Simulation summary

We ran DFT (r2SCAN) on Rh3Sb (Pm-3m) and found that its density is 11.81 g/cm³, its cohesive energy is 4.99 eV/atom and its states at Fermi level is 0.383 per eV per atom. When LiLu2NbO6 (P21/c) is calculated with DFT (r2SCAN), the density is 7.84 g/cm³, the energy above competing phases is 51 meV/atom and the cohesive energy is 6.68 eV/atom. When Rb2MnCl5 (P4/mmm) is calculated with r²SCAN+U+rVV10, the density is 2.84 g/cm³. When bromine monochloride (P-1) is calculated with r²SCAN+rVV10, the density is 3.24 g/cm³, the energy above competing phases is 113 meV/atom and the cohesive energy is 1.42 eV/atom. We ran DFT (PBE) on LaBiMn2O6 (Imm2) and found that its density is 7.54 g/cm³, its energy above competing phases is 71 meV/atom, its cohesive energy is 5.33 eV/atom and its states at Fermi level is 0.12 per eV per atom. When ZrFeSi (Pnma) (no spin) is calculated with DFT (r2SCAN), the density is 6.58 g/cm³, the cohesive energy is 5.63 eV/atom and the states at Fermi level is 0.325 per eV per atom. We ran DFT (r2SCAN) on RaTe2 (C2/c) and found that its density is 6.00 g/cm³, its energy above competing phases is 10 meV/atom and its cohesive energy is 3.34 eV/atom. We ran DFT (r2SCAN) on CaCr2Te4 (Imma) and found that its density is 5.44 g/cm³, its cohesive energy is 3.39 eV/atom and its states at Fermi level is 0.066 per eV per atom. We ran DFT (r2SCAN) on monoclinic silver(I,III) oxide and found that its density is 7.60 g/cm³, its energy above competing phases is -36 meV/atom and its cohesive energy is 3.01 eV/atom. In experiments on it, the density is 7.4 g/cm³ (pycnometer). We ran DFT (PBE) on Ni2KTeO6 (P312) and found that its density is 4.14 g/cm³, its energy above competing phases is -2 meV/atom, its cohesive energy is 4.21 eV/atom and its states at Fermi level is 0.62 per eV per atom. We ran DFT (r2SCAN) on TaLu3N4 (Pm-3m) and found that its density is 12.84 g/cm³, its energy above competing phases is 109 meV/atom, its cohesive energy is 6.80 eV/atom and its states at Fermi level is 0.19 per eV per atom. When Fe3Co6Ge3O16 (R3m) is calculated with r²SCAN+U, the density is 5.64 g/cm³ and the energy above competing phases is 4 meV/atom. When AlCoF5 (Immm) is calculated with r²SCAN+U, the density is 3.71 g/cm³ and the energy above competing phases is 41 meV/atom. When europium orthosilicate (C2/m) is calculated with DFT (r2SCAN), the density is 6.78 g/cm³ and the cohesive energy is 6.13 eV/atom. As measured, Eu2SiO4 (monoclinic, P21/c) has a density of 6.67 g/cm³ (single crystal, 293 K). When Co3Cs2Se4 (Ibam) is calculated with r²SCAN+rVV10, the density is 5.20 g/cm³, the energy above competing phases is -46 meV/atom and the cohesive energy is 3.78 eV/atom. We ran DFT (PBEsol) on Bi2PbCd (P-6m2) and found that its density is 9.59 g/cm³ and its states at Fermi level is 0.53 per eV per atom. When Pd2AuZn (P4/mmm) is calculated with DFT (r2SCAN), the density is 13.10 g/cm³, the energy above competing phases is -30 meV/atom, the cohesive energy is 3.68 eV/atom and the states at Fermi level is 0.24 per eV per atom. We ran DFT (r2SCAN) on PdCdO3 (R-3) and found that its density is 7.27 g/cm³, its energy above competing phases is 42 meV/atom and its cohesive energy is 3.55 eV/atom. We ran DFT (r2SCAN) on PtRh2O4 (I41/amd) and found that its density is 9.82 g/cm³, its energy above competing phases is 302 meV/atom and its cohesive energy is 4.51 eV/atom. We ran DFT (r2SCAN) on Bi2PbBa4O10 (I4/mmm) and found that its density is 7.62 g/cm³, its energy above competing phases is 14 meV/atom, its cohesive energy is 4.66 eV/atom and its states at Fermi level is 0.07 per eV per atom. We ran DFT (r2SCAN) on MoTaCuO6 (R3) and found that its density is 6.78 g/cm³, its energy above competing phases is 77 meV/atom and its cohesive energy is 5.98 eV/atom. We ran DFT (r2SCAN) on Os2NaKO6 (Imma) and found that its density is 6.62 g/cm³, its energy above competing phases is 64 meV/atom and its cohesive energy is 4.92 eV/atom. We ran rev-vdW-DF2 on AcRa2Li2N3 (P3m1) and found that its density is 7.04 g/cm³, its energy above competing phases is 36 meV/atom and its states at Fermi level is 0.31 per eV per atom. We ran r²SCAN+rVV10 on Cd2CaS3 (P-3m1) and found that its density is 4.78 g/cm³, its energy above competing phases is 40 meV/atom and its cohesive energy is 3.66 eV/atom. When La3CO2I3 (C2/m) is calculated with r²SCAN+rVV10, the density is 5.72 g/cm³, the cohesive energy is 5.77 eV/atom and the states at Fermi level is 0.096 per eV per atom. We ran DFT (PBE) on PtRb2Te2 (Immm) and found that its density is 5.67 g/cm³ and its cohesive energy is 3.19 eV/atom. When TaNiBa2O6 (Fm-3m) is calculated with r²SCAN+U, the density is 7.73 g/cm³, the energy above competing phases is 68 meV/atom and the states at Fermi level is 0.17 per eV per atom. When lead magnesium tungstate (R3) is calculated with DFT (r2SCAN), the density is 9.33 g/cm³, the energy above competing phases is 6 meV/atom and the cohesive energy is 5.33 eV/atom. Experiment gives Pb2MgWO6 (C2221) a density of 9190 kg/m³, or 9.19 g/cm³. When Mg7Ca2Sr2N8 (P3m1) is calculated with DFT (r2SCAN), the density is 3.48 g/cm³, the energy above competing phases is 72 meV/atom and the cohesive energy is 3.89 eV/atom. We ran DFT (r2SCAN) on HfHgLi2F8 (I-4) and found that its density is 6.49 g/cm³, its energy above competing phases is -5 meV/atom and its cohesive energy is 4.61 eV/atom. We ran DFT (r2SCAN) on WPb2O5 (C2/m) and found that its density is 7.98 g/cm³, its energy above competing phases is 4 meV/atom and its cohesive energy is 5.35 eV/atom. We ran DFT (PBE) on TiCs4S4 (P-43m) and found that its density is 3.36 g/cm³ and its cohesive energy is 3.55 eV/atom.